Calculated properties

Crystal, Space group, Case, Functional, Remark, Result
CaZrIr4Si4, P4/mmm, "Ru substitutional on Ir (Ru_Ir), 1 in 12", HSE06, doubtful: it includes the strain energy of another functional's geometry, substitutional energy 0.39 eV
BaRh4Sn6, I-42m, "(001) surface, 9.6 Å film", r2SCAN, -, density of states within about 0.2 eV of the Fermi energy 0.540 states/eV per atom
LaNi2Ga(10-10), P63/mmc, 7.2 Å film, HSE06, doubtful: it includes the strain energy of another functional's geometry, γ_surf 1.52 J/m^2
Fr2Na3Br5, C2/m, -, r2SCAN, -, enthalpy of formation -1.93 eV per atom